At the DFT (r2SCAN) level, NiPdRh$_2$ (P4/mmm, tetragonal) shows a partial DOS of Ni 3d states at E$_F$ per eV and Ni atom of 1.21, a partial DOS of Rh 4d states at E$_F$ per eV and Rh atom of 1.24 and a partial DOS of Pd 4d states at E$_F$ per eV and Pd atom of 0.62. At the DFT (r2SCAN) level, PdV$_5$W$_4$ (P4/mmm, tetragonal) shows a partial DOS of V 3d states at E$_F$ per eV and V atom of 0.92, a partial DOS of W 5d states at E$_F$ per eV and W atom of 0.44 and a partial DOS of Pd 4d states at E$_F$ per eV and Pd atom of 0.44. At the DFT (r2SCAN) level, Ca$_2$NSnY (P4/mmm, tetragonal) shows a partial DOS of Ca 3d states at E$_F$ per eV and Ca atom of 0.018, a partial DOS of Y 4d states at E$_F$ per eV and Y atom of 0.057, a partial DOS of Sn 5s states at E$_F$ per eV and Sn atom of 0.001, a partial DOS of Sn 5p states at E$_F$ per eV and Sn atom of 0.056 and a partial DOS of N 2p states at E$_F$ per eV and N atom of 0.007. According to r2SCAN+rVV10, Bi$_3$PdSr (Pmn2$_1$, orthorhombic) has a partial DOS of Sr 4d states at E$_F$ per eV and Sr atom of 0.23, a partial DOS of Pd 4d states at E$_F$ per eV and Pd atom of 0.24, a partial DOS of Bi 6s states at E$_F$ per eV and Bi atom of 0.047 and a partial DOS of Bi 6p states at E$_F$ per eV and Bi atom of 0.51. According to DFT (r2SCAN), NiP$_4$Tc$_3$ (Pm, monoclinic) has a partial DOS of Tc 4d states at E$_F$ per eV and Tc atom of 0.43, a partial DOS of Ni 3d states at E$_F$ per eV and Ni atom of 0.16 and a partial DOS of P 3p states at E$_F$ per eV and P atom of 0.058. According to r2SCAN+rVV10, Se$_2$Ta$_3$Te$_4$ (P3m1, trigonal) has a partial DOS of Ta 5d states at E$_F$ per eV and Ta atom of 0.88, a partial DOS of Te 5s states at E$_F$ per eV and Te atom of 0.006, a partial DOS of Te 5p states at E$_F$ per eV and Te atom of 0.14 and a partial DOS of Se 4p states at E$_F$ per eV and Se atom of 0.11. According to DFT (r2SCAN), Mg2Cu5Zn5 (Pmmm) has a partial DOS of Cu 3d states at E$_F$ per eV and Cu atom of 0.086 and a partial DOS of Zn 3d states at E$_F$ per eV and Zn atom of 0.007. According to DFT (r2SCAN), FeNb$_2$Se$_4$ (C2/m, monoclinic) has a partial DOS of Fe 3d states at E$_F$ per eV and Fe atom of 0.36, a partial DOS of Nb 4d states at E$_F$ per eV and Nb atom of 0.60 and a partial DOS of Se 4p states at E$_F$ per eV and Se atom of 0.12. At the DFT (r2SCAN) level, Ga$_{16}$La$_2$Pt$_9$ (Immm, orthorhombic) shows a partial DOS of La 5d states at E$_F$ per eV and La atom of 0.45, a partial DOS of La 4f states at E$_F$ per eV and La atom of 0.095, a partial DOS of Pt 5d states at E$_F$ per eV and Pt atom of 0.18, a partial DOS of Ga 4s states at E$_F$ per eV and Ga atom of 0.046 and a partial DOS of Ga 4p states at E$_F$ per eV and Ga atom of 0.28. According to DFT (r2SCAN), InSi$_2$Sr$_5$ (I4/mcm, tetragonal) has a partial DOS of Sr 4d states at E$_F$ per eV and Sr atom of 0.23, a partial DOS of In 5s states at E$_F$ per eV and In atom of 0.003, a partial DOS of In 5p states at E$_F$ per eV and In atom of 0.62 and a partial DOS of Si 3p states at E$_F$ per eV and Si atom of 0.50. At the DFT (r2SCAN) level, Ti8C3O3N (R-3m) shows a partial DOS of Ti 3d states at E$_F$ per eV and Ti atom of 0.80, a partial DOS of C 2p states at E$_F$ per eV and C atom of 0.055, a partial DOS of O 2p states at E$_F$ per eV and O atom of 0.083 and a partial DOS of N 2p states at E$_F$ per eV and N atom of 0.075. At the DFT (r2SCAN) level, Be$_3$Ni$_4$Si (R$\bar{3}$m, rhombohedral) shows a partial DOS of Ni 3d states at E$_F$ per eV and Ni atom of 0.70 and a partial DOS of Si 3p states at E$_F$ per eV and Si atom of 0.33.